* V_Si near the SiO2/4H-SiC(11-20) interface, 5.3 Å into the 4H-SiC from interface 1, at a site bonded to 4 C: hybrid DFT (HSE06) (remark: one site in one model; this method missed its lab check) isotropic C-13 hyperfine coupling of the atom with the largest spin density, charge state -2 62.3 MHz
* V_Si near the Al2O3/4H-SiC(0001) interface, 3.3 Å into the 4H-SiC from interface 1, the Si face, (0001), of 4H-SiC against Al2O3, at a site bonded to 4 C: hybrid DFT (HSE06) (remark: one site in one model; this method missed its lab check) isotropic C-13 hyperfine coupling of the atom with the largest spin density, charge state -1 38.2 MHz